1. Cl interstitial at the WSi2(110)/Si(111) interface, 1.95×10¹⁴ cm⁻²: r2SCAN (remark: another sort of site lies lower; the contact is strongly strained; a lone dopant may differ; an idealized interface; this method failed its lab check) segregation energy (from the interior of Si) -2.08 eV, segregation energy (from the interior of WSi2) -9.38 eV